DFT results

We ran r2SCAN+rVV10 on a rearranged form of bare monoclinic HfO2(001), after replacing 0.9 O per nm² by 2 Cl each (1.05 nm² cell) (remark: from a provisional projection) and found that its mean Cl-Hf ICOHP for added Cl bonded to 2 Hf is -3.29 eV and its mean Cl-Hf bond order (ICOBI) for added Cl bonded to 2 Hf is 0.47.